DFT (PBEsol) run on tetragonal Fe4Pt4Ni (space group I4/mmm, #139), (100)-oriented surface, thickness t = 16.1 Å finished: total magnetic moment per atom = 1.5 μB per atom
HSE06 hybrid DFT run on orthorhombic gadolinium aluminate, (100)-oriented surface, thickness t = 5.3 Å finished: total magnetic moment per atom = 1.4 μB per atom
HSE06 hybrid DFT run on Ruddlesden-Popper Sr3Fe2O6, (101)-oriented surface, thickness t = 3.7 Å (remark: not the ground state) finished: total magnetic moment per atom = 0.9 μB per atom
HSE06 hybrid DFT run on Ca2MnBiO6 (space group C2/m), (010) surface, 11.1 Å film (remark: not the ground state) finished: total magnetic moment per atom = 0.3 μB per atom
HSEsol run on trigonal CoPdNi4 (space group P3m1, #156), (11-20)-oriented surface, thickness t = 5.1 Å (remark: doubtful: the run may have ended in a false, metastable or unconverged electronic or spin state) finished: total magnetic moment per atom = 1.0 μB per atom
TASK run on trigonal MnPd2O6 (space group P-31m, #162) finished: total magnetic moment per atom = 0.3 μB per atom
DFT-LDA run on Ti3Sn, (110)-oriented slab, approximately 10 Å thick, with Si on the outermost Sn sites (remark: doubtful) finished: total magnetic moment per atom = 0.0 μB per atom
vdW-DF2 run on hexagonal MoCo5 (space group P-62m, #189), (10-10)-oriented surface, thickness t = 15.1 Å finished: total magnetic moment per atom = 0.7 μB per atom
HSE06 hybrid DFT run on monoclinic Mn2CoS3O3 (space group Cm, #8) finished: total magnetic moment per atom = 0.6 μB per atom
HSE06 hybrid DFT run on monoclinic TiAgIn (space group C2/m, #12), (100)-oriented surface, thickness t = 14.3 Å finished: total magnetic moment per atom = 0.5 μB per atom
DFT-LDA run on tetragonal Ti2VSi2 (space group P4/mbm, #127), (100)-oriented surface, thickness t = 6.4 Å finished: total magnetic moment per atom = 0.0 μB per atom
r2SCAN meta-GGA run on Ba2Sr2Zn, (001)-oriented slab, ca. 13 Å thick, in the ordered crystal's own setting, outermost Sr sites occupied by Eu finished: total magnetic moment per atom = 3.1 μB per atom
DFT (PBEsol) run on tetragonal CrPd4 (space group I4/m, #87), (001)-oriented surface, thickness t = 7.7 Å (remark: not the ground state) finished: total magnetic moment per atom = 0.7 μB per atom
r2SCAN+D3(BJ)-ATM run on monoclinic copper(II) tetracyanoborate (CuB2C8N8) (space group C2/m, #12), ultrathin sheet, 1 ML finished: total magnetic moment per atom = 0.1 μB per atom
DFT (PBEsol) run on trigonal NiAgCu4 (space group P-3m1, #164), (10-10)-oriented surface, thickness t = 6.7 Å finished: total magnetic moment per atom = 0.1 μB per atom
DFT (PBEsol) run on orthorhombic Ir3Fe2Ni2 (space group Cmcm, #63) finished: total magnetic moment per atom = 0.8 μB per atom
HSE06 hybrid DFT run on tetragonal Fe5CoRh2 (space group I4/mmm, #139) finished: total magnetic moment per atom = 2.4 μB per atom
vdW-DF2 run on tetragonal Sc3MnRu2 (space group P4/mmm, #123) finished: total magnetic moment per atom = 0.4 μB per atom
DFT (PBEsol) run on Fe5Sn (space group P-3m1) finished: total magnetic moment per atom = 1.9 μB per atom
DFT (PBEsol) run on Fe6GaGe (space group Amm2) finished: total magnetic moment per atom = 1.6 μB per atom
PBEsol+D3(BJ)+U run on hexagonal CaMg6Gd (space group P-6m2, #187) finished: total magnetic moment per atom = 1.0 μB per atom
r2SCAN+D3(BJ) run on monoclinic VPt3S3Se5 (space group Cm, #8) finished: total magnetic moment per atom = 0.1 μB per atom
r2SCAN meta-GGA run on Mn4Pd3Ni (space group Fmmm) finished: total magnetic moment per atom = 2.3 μB per atom
DFT (PBEsol) run on MnRhPtAl (space group F-43m), (110) surface, 8.6 Å film finished: total magnetic moment per atom = 1.1 μB per atom
r2SCAN meta-GGA run on Co3PtPd2, (100)-oriented slab, ca. 11 Å thick, in the ordered crystal's own setting, outermost Pd sites occupied by Ni finished: total magnetic moment per atom = 1.3 μB per atom
DFT (PBEsol) run on SrFeO6I (space group P312), (11-20) surface, 10.4 Å film (remark: not the ground state; doubtful: two programs disagree under PBEsol) finished: total magnetic moment per atom = 0.4 μB per atom
HSE12 run on tetragonal Ti2ZrCoRh2 (space group I4mm, #107) finished: total magnetic moment per atom = 0.1 μB per atom
r2SCAN+rVV10 run on tetragonal Sc4FeIn3 (space group P4/mmm, #123) finished: total magnetic moment per atom = 0.1 μB per atom
PBEsol+SOC run on monoclinic Fe5Ni (space group C2/m, #12), (010)-oriented surface, thickness t = 3.6 Å (remark: not the ground state) finished: total magnetic moment per atom = 2.4 μB per atom
HSE06 hybrid DFT run on cubic HoIn3 (space group Pm-3m, #221) finished: total magnetic moment per atom = 1.0 μB per atom
r2SCAN meta-GGA run on monoclinic Fe3Co2Ni7 (space group C2, #5), (001)-oriented surface, thickness t = 12.1 Å finished: total magnetic moment per atom = 1.4 μB per atom
HISS run on orthorhombic EuIrSn2 (space group Cmcm, #63), (001)-oriented surface, thickness t = 7.5 Å finished: total magnetic moment per atom = 1.8 μB per atom